DFT results

## a-InGaZnO (In:Ga:Zn = 5:1:3), O atom (bonded to 1 In, 1 Ga and 2 Zn; 2.65 Å from the defect) at an O vacancy (charge 0; the missing O was bonded to 2 In and 2 Zn; nearest metals Zn at 1.5 Å, In at 1.9 Å, In at 2.0 Å, Zn at 2.9 Å and Zn at 3.5 Å)
LAK on r²SCAN geometries results
remark: such values missed their lab check; a learned potential made the glass; the structure isn't a minimum in HSE06
quadrupole coupling C_Q of ¹⁷O: 1.71 MHz